Computed values

Q: What does PET-OMat-S (machine-learned potential) give for Fe4Al3 (I4/mmm) (+1.5% uniaxial strain parallel to [001])?
A: The energy relative to the unstrained cell is 0.664 meV/atom and the uniaxial stress, positive in tension is 1.098 GPa.

Task: estimate the SevenNet-l3i5+D3(BJ) (machine-learned potential) result for Cu2ZnGeS3Te (Cm) (sheared by +1.5% between the [001] and [010] axes).
Answer: energy relative to the unstrained cell 0.309 meV/atom and shear stress 0.331 GPa

Task: estimate the r2SCAN+SOC result for rock salt PbTe (+2.25% uniaxial strain parallel to [110]).
Answer: energy relative to the unstrained cell 2.465 meV/atom and uniaxial stress, positive in tension 0.986 GPa

Q: What does Stillinger-Weber (force field) give for CdZn3S3Se (R3m) (sheared by +4.5% between the [0001] and [11-20] axes)?
A: The energy relative to the unstrained cell is 4.424 meV/atom and the shear stress is 1.456 GPa.

Task: estimate the PET-MAD-S 1.6 (machine-learned potential) result for BaScLiSSe2 (Cmcm) (+2% biaxial strain in (100), no Poisson relaxation).
Answer: energy relative to the unstrained cell 6.899 meV/atom and mean in-plane stress, positive in tension 2.251 GPa

Q: What does r2SCAN+D3(BJ)-ATM give for NiAs-type MgTe (P63/mmc) (+1.5% equibiaxial strain in (0001))?
A: The energy relative to the unstrained cell is 3.980 meV/atom and the mean in-plane stress, positive in tension is 1.604 GPa.

Task: estimate the PBEsol result for Cd2SnGeP4 (I-4) (+3.6% equibiaxial strain in (100)).
Answer: energy relative to the unstrained cell 16.43 meV/atom and mean in-plane stress, positive in tension 3.003 GPa

Task: estimate the Stillinger-Weber (force field) result for Cd5S2Se3 (R3m) (+0.5% equibiaxial strain in (0001)).
Answer: energy relative to the unstrained cell 0.507 meV/atom and mean in-plane stress, positive in tension 0.607 GPa

Task: estimate the r2SCAN result for In4P2AsSb (P3m1) (-2% equibiaxial strain in (0001)).
Answer: energy relative to the unstrained cell 8.964 meV/atom and mean in-plane stress, positive in tension -2.579 GPa

Task: estimate the PBEsol result for SrAl2C2 (P-3m1) (+2.4% equibiaxial strain in (0001)).
Answer: energy relative to the unstrained cell 13.81 meV/atom and mean in-plane stress, positive in tension 6.456 GPa

Task: estimate the PBEsol result for Zr2N2O (I4/mmm) (-0.8% equibiaxial strain in (001)).
Answer: energy relative to the unstrained cell 1.476 meV/atom and mean in-plane stress, positive in tension -1.646 GPa

Task: estimate the r2SCAN+D3(BJ) result for Y2Sc3In2N7 (R3m) (-4.5% equibiaxial strain in (0001)).
Answer: energy relative to the unstrained cell 76.76 meV/atom and mean in-plane stress, positive in tension -23.37 GPa

Task: estimate the PBEsol result for 2H delafossite YCuO2 (-0.8% uniaxial strain parallel to [0001]).
Answer: energy relative to the unstrained cell 0.653 meV/atom and uniaxial stress, positive in tension -1.728 GPa

Q: What does PET-OMat-S (machine-learned potential) give for WRh (Pmma) (-1.2% equibiaxial strain in (010))?
A: The energy relative to the unstrained cell is 7.395 meV/atom and the mean in-plane stress, positive in tension is -6.657 GPa.

Q: What does vdW-DF give for δ-AuSn (P63/mmc) (+2.4% equibiaxial strain in (0001)) (remark: doubtful)?
A: The energy relative to the unstrained cell is 7.517 meV/atom.

Q: What does PET-OMAD-S+D3(BJ) (machine-learned potential) give for CdI2-type SiS2 (P-3m1) (+2.25% uniaxial strain along [11-20], other dimensions held)?
A: The energy relative to the unstrained cell is 5.357 meV/atom and the uniaxial stress, positive in tension is 4.483 GPa.

Q: What does LDA give for CaGe4O9 (C2) (-0.5% equibiaxial strain in (010))?
A: The energy relative to the unstrained cell is 0.428 meV/atom and the mean in-plane stress, positive in tension is -1.174 GPa.

Q: What does r2SCAN give for Hg2Zn4TeSSe4 (C2) (sheared by +1.2% between the [100] and [010] axes)?
A: The energy relative to the unstrained cell is 0.351 meV/atom and the shear stress is 0.374 GPa.

Q: What does r2SCAN give for Ga2AlPAs2 (I-4m2) (+1.6% equibiaxial strain in (001))?
A: The energy relative to the unstrained cell is 4.309 meV/atom and the mean in-plane stress, positive in tension is 1.998 GPa.

Task: estimate the r2SCAN+D3(BJ) result for SiTe (Cmc21) (-3% biaxial strain in (010), no Poisson relaxation).
Answer: energy relative to the unstrained cell 19.35 meV/atom and mean in-plane stress, positive in tension -3.834 GPa

Task: estimate the PET-MAD-S 1.6 (machine-learned potential) result for Ti2TaMoNb2C6 (C2) (-1.5% biaxial strain in (001), no Poisson relaxation).
Answer: energy relative to the unstrained cell 9.065 meV/atom and mean in-plane stress, positive in tension -9.417 GPa

Q: What does MACE-MPA-0 (machine-learned potential) give for BeZn3Te4 (P-43m) (-1.5% equibiaxial strain in (001))?
A: The energy relative to the unstrained cell is 2.550 meV/atom and the mean in-plane stress, positive in tension is -0.982 GPa.

Q: What does LDA give for ZnTe (+0.75% equibiaxial strain in (111))?
A: The energy relative to the unstrained cell is 1.049 meV/atom and the mean in-plane stress, positive in tension is 0.854 GPa.

Q: What does PBEsol give for rhombohedral BaBiO3 (+1.5% equibiaxial strain in (11-20)) (remark: doubtful: the cells may differ in a second way, such as a distortion that only some of them made, so their differences needn't come from the stated change)?
A: The energy relative to the unstrained cell is 0.363 meV/atom.

Q: What does PET-OMAD-S (machine-learned potential) give for V (Im-3m) (-1.5% uniaxial strain parallel to [111])?
A: The energy relative to the unstrained cell is -0.099 meV/atom and the uniaxial stress, positive in tension is 0.110 GPa.

Q: What does r2SCAN give for MgZnSSe (R3m) (-1.6% equibiaxial strain in (10-10))?
A: The energy relative to the unstrained cell is 3.885 meV/atom and the mean in-plane stress, positive in tension is -1.670 GPa.

Q: What does r2SCAN+D3(BJ) give for hawleyite (CdS) (-2% uniaxial strain parallel to [001])?
A: The energy relative to the unstrained cell is 0.793 meV/atom and the uniaxial stress, positive in tension is -0.457 GPa.

Task: estimate the r2SCAN+D3(BJ) result for orthorhombic Sb2Se3 (-3% biaxial strain in (010), no Poisson relaxation) (remark: doubtful).
Answer: energy relative to the unstrained cell 9.577 meV/atom

Q: What does vdW-DF3-opt2 give for Ca2AuO2Br (R-3m) (-3% equibiaxial strain in (0001))?
A: The energy relative to the unstrained cell is 14.59 meV/atom and the mean in-plane stress, positive in tension is -4.020 GPa.

Task: estimate the SevenNet-l3i5 (machine-learned potential) result for MnP-type PtSi (+1.5% equibiaxial strain in (100)).
Answer: energy relative to the unstrained cell 4.103 meV/atom and mean in-plane stress, positive in tension 2.792 GPa

Task: estimate the PBEsol result for AgBiF4 (I41/amd) (+2.4% equibiaxial strain in (001)).
Answer: energy relative to the unstrained cell 6.080 meV/atom and mean in-plane stress, positive in tension 2.674 GPa

Q: What does r2SCAN give for Rb2CuAgZn2Se4 (C2/m) (-2.4% uniaxial strain parallel to [100])?
A: The energy relative to the unstrained cell is 1.463 meV/atom and the uniaxial stress, positive in tension is -0.724 GPa.